Relaxed structures from a DFT study of N on O's site next to Y on Ti's site in TiO2 (I41/amd)

They can include metastable forms, forms that only their symmetry keeps from distorting, and reference structures, such as a clean host or a free molecule. Many lattices were held, and may come from another functional. Learned potentials proposed many of the starting structures, and made any amorphous part.

A supercell with the defect (1 N, 107 O, 53 Ti and 1 Y atoms, charge -1, net moment 1 μB), relaxed in HSE06:
162
Lattice="-3.7775 7.5551 9.5809 -7.5551 3.7775 -9.5809 -13.2214 -1.8888 4.7904" pbc="T T T"
O -15.156 2.827 -6.399
O -11.422 2.825 -6.31
O -7.555 2.837 -6.16
Ti -13.24 2.824 -5.946
Ti -9.461 2.832 -5.916
Ti -5.673 2.837 -5.911
O -13.266 4.723 -5.566
O -9.474 4.726 -5.558
O -16.989 2.839 -4.006
O -13.242 2.83 -3.985
O -9.386 6.607 -4.019
O -9.476 2.838 -3.948
O -5.616 2.836 -3.942
Ti -17.009 4.726 -3.599
Ti -13.242 4.724 -3.594
Ti -9.435 4.726 -3.582
O -15.128 4.74 -3.178
O -11.341 4.74 -3.202
O -7.543 4.718 -3.173
O -13.195 0.925 -1.599
O -9.426 0.927 -1.607
O -5.653 0.93 -1.597
O -1.887 0.935 -1.63
O -20.774 4.705 -1.635
O -17.004 4.72 -1.615
O -13.239 4.684 -1.634
O -9.433 4.683 -1.627
O -5.663 4.736 -1.598
O -13.225 8.509 -1.643
O -9.446 8.504 -1.642
O -16.923 0.953 -1.527
Ti -11.337 8.431 -1.297
Ti -11.334 0.94 -1.198
Ti -7.55 0.942 -1.191
Ti -3.774 0.938 -1.187
Ti -15.114 0.96 -1.156
Ti -18.895 4.728 -1.196
Ti -15.12 4.734 -1.2
Ti -11.342 4.689 -1.244
Ti -7.554 4.722 -1.197
O -11.336 6.492 -0.857
O -18.861 2.847 -0.751
O -11.324 2.796 -0.795
O -7.538 2.829 -0.78
O -3.753 2.835 -0.782
O -15.08 2.852 -0.769
O -18.887 6.612 -0.778
O -15.089 6.621 -0.783
O -7.579 6.613 -0.782
O -11.338 8.328 0.63
O -11.297 0.935 0.776
O -7.56 0.941 0.782
O -3.801 0.949 0.789
O -15.149 0.959 0.8
O -18.902 4.736 0.787
O -15.139 4.739 0.776
O -11.328 4.677 0.757
O -7.548 4.72 0.775
O -15.145 8.499 0.784
Ti -18.879 2.844 1.214
Ti -11.317 2.82 1.183
Ti -7.551 2.832 1.192
Ti -3.774 2.834 1.2
Ti -15.115 2.851 1.196
Ti -22.665 6.601 1.171
Ti -18.894 6.612 1.202
Ti -15.115 6.619 1.204
Ti -11.331 6.555 1.157
Ti -7.56 6.612 1.196
Ti -15.171 10.387 1.245
Y -11.337 10.395 1.178
O -13.223 2.847 1.589
O -9.433 2.827 1.603
O -5.667 2.836 1.614
O -17.001 2.861 1.625
O -20.773 6.631 1.615
O -17.008 6.613 1.629
O -13.229 6.586 1.616
O -9.439 6.582 1.613
O -13.383 10.382 1.759
O -11.34 -0.958 3.148
O -11.318 2.889 3.15
O -7.561 2.832 3.167
O -3.781 2.824 3.177
O -15.117 2.9 3.165
O -18.899 6.606 3.182
O -15.118 6.636 3.178
O -11.327 6.64 3.156
O -7.555 6.621 3.173
Ti -13.22 -0.859 3.495
Ti -13.219 2.888 3.549
Ti -9.449 -0.952 3.602
Ti -16.994 2.843 3.597
Ti -9.448 2.839 3.585
Ti -5.674 2.82 3.587
Ti -1.88 2.823 3.584
Ti -20.777 6.623 3.595
Ti -17.003 6.618 3.599
Ti -13.216 6.629 3.584
Ti -9.453 6.615 3.591
Ti -5.671 6.61 3.586
O -13.217 1.08 3.93
O -9.479 0.948 4.006
O -17.006 4.731 4.02
O -9.435 4.731 4.007
O -5.684 4.718 3.995
O -13.213 4.78 4.011
O -20.799 8.495 4.037
O -17.045 8.485 4.036
O -13.243 8.502 4.039
O -9.411 8.494 4.041
O -13.219 -0.76 5.422
O -17.004 2.836 5.57
O -9.441 2.841 5.557
O -5.714 2.827 5.559
O -13.22 2.894 5.552
O -20.755 6.606 5.576
O -16.995 6.606 5.586
O -13.203 6.626 5.587
O -9.459 6.605 5.574
O -5.644 6.601 5.568
Ti -13.218 1.014 5.946
Ti -17 4.722 5.991
Ti -13.212 4.748 5.993
Ti -9.438 4.724 5.984
Ti -5.668 4.714 5.959
Ti -20.729 8.497 6.035
Ti -16.988 8.486 6.014
Ti -13.208 8.496 6.013
Ti -9.427 8.492 6.004
O -3.78 4.591 6.301
O -15.114 0.977 6.402
O -11.331 0.988 6.406
O -18.887 4.718 6.407
O -15.11 4.734 6.406
O -11.326 4.729 6.414
O -7.563 4.734 6.402
O -18.862 8.498 6.437
O -15.103 8.49 6.409
O -11.318 8.514 6.416
O -7.552 8.469 6.414
O -22.515 8.492 6.552
O -16.999 4.706 7.965
O -13.216 4.721 7.969
O -9.438 4.721 7.969
Ti -15.112 4.715 8.371
Ti -11.332 4.725 8.385
Ti -7.561 4.734 8.383
N -3.779 6.615 8.423
O -15.093 2.824 8.783
O -18.87 6.6 8.807
O -15.091 6.592 8.79
O -11.326 6.607 8.804
O -7.542 6.61 8.829
O -15.146 4.71 10.352
O -11.334 4.722 10.36
Ti -15.113 6.601 10.748
Ti -18.884 6.604 10.756
Ti -11.358 6.607 10.785
O -17.003 6.729 11.096
O -13.231 6.594 11.185
O -9.484 6.609 11.228
